T-phase (P42/nmc) HfO2 (110) film with 8 layers of metal ions and vacuum on both sides, indexed on a 3.6 × 3.6 × 5.2 Å cell, bare
functional: HSE06 on r2SCAN+rVV10 geometries
remark: this method missed its lab check; it may have no barrier to the lower form; only metastable; the k-mesh can miss a band edge
ionization energy (IE) from the bulk VBM to the mean vacuum level of the two faces: 8.95 eV